{"compound": "YScGaN3", "space_group": "I4mm", "method": "GGA-PBEsol", "E_form [eV per atom]": -1.26}
{"compound": "Mg2Cd3Te5", "space_group": "Imm2", "method": "PW91", "remark": "doubtful: it includes the strain energy of another functional's geometry", "E_form [eV per atom]": -0.62}
{"compound": "zirconium silicate", "space_group": "#65", "experimental value": "ZrSiO4 (phase not stated): formation enthalpy -484 kcal/mol (298 K)", "method": "GGA-PBE", "E_form [eV per atom]": -2.78}
{"compound": "PdK2Br3Cl", "space_group": "#38", "method": "r²SCAN", "E_form [eV per atom]": -1.49}